Computed values

Formula & Symmetry & System & Functional & Remark & D(E) averaged from about 0.2 eV below to about 0.2 eV above E_F [states/eV per atom] \\
\hline
Y2PdGa & P4/mmm & (110) surface, 4.9 Å film & r2SCAN & doubtful & 1.118 \\
TiNbMo & P3m1 & (11-20) surface, 4.5 Å film & HSE06 & - & 1.127 \\
LaAu2In2 intermetallic & #139 & - & vdW-DF2 & - & 0.551 \\
molybdenum vanadium sulfide MoVS4 & #12 & sheet, number of layers: 2 & optB88-vdW & - & 0.516 \\
palladium selenide Pd5Se2 & #15 & (001) facet, film 10.9 angstroms in thickness & mBEEF & - & 0.411 \\
SrMg2Rh2 intermetallic & #127 & (100) facet, film 3.9 angstroms in thickness & LDA & - & 0.385 \\
CrB-type LaGa & - & (100) facet, film 4.5 angstroms in thickness & r2SCAN & - & 1.172 \\
W3RuIr2 intermetallic & #123 & (110) facet, film 7.8 angstroms in thickness & r2SCAN+SOC & - & 0.937 \\